Task: estimate the r2SCAN result for HfOsP (P-62m) (remark: not checked against measurements; the lattice has imaginary phonons at 295 K in one or more functionals).
Answer: P-s fraction of the projected DOS at the Fermi energy 2 %, PDOS_P-p(E<sub>F</sub>)/ΣPDOS(E<sub>F</sub>) 10 % and P-d fraction of the projected DOS at the Fermi energy 2 %